Calculated properties

Within r²SCAN, an O vacancy (charge +1; the missing O was bonded to 1 In, 1 Ga and 1 Zn; nearest metals In at 1.8 Å, Zn at 2.1 Å, Ga at 2.8 Å, In at 3.0 Å and Ga at 3.3 Å) in low-density a-InGaZnO<sub>4</sub> model with ρ = 5.24 g·cm⁻³ (remark: not checked against measurements; a learned potential made the glass; this form is never the stable one in HSE06) is found to have a standard deviation of the whole ESR pattern from In, Ga and H hyperfine splittings of 501.0 mT, a standard deviation of the whole ESR pattern from In, Ga and H hyperfine splittings (without the nucleus that adds most) of 11.9 mT and a participation ratio of the spin (as a share of a cell of about 170 atoms) of 0.029.